First-principles data

Within r²SCAN+U, triclinic CsNiTc2O8 (P-1) is found to have an O 2p electron count per atom (filled states) of 4.8 and a normalized first moment of the occupied O 2p projected density of states about E_F of -5.31 eV.